Calculated properties

Crystal & Symmetry & Method & Remark & Energy relative to the F222 ordering [meV per atom] \\
\hline
triclinic TiNiAl$_4$ intermetallic & P$\bar{1}$ & HSE12 & doubtful: it includes the strain energy of another functional's geometry & -112.8 \\